Computed values

The reaction Ga-O + NH3 → Ga-NH2 + H-O of one molecule with one Ga-O bond in InGaZnO₄ glass (at one 1.85 Å bond picked for a low product, with the attacked Ga bonded to 5 O, and the leaving O to 1 Ga and 2 In at angles of 97° and 150° to the bond, before the molecule comes) was studied in r2SCAN+rVV10 (remark: a learned potential made the glass), where its Bader charge on Ga at the site of attack equals 1.92 e and its Bader charge on the leaving O atom equals -1.31 e.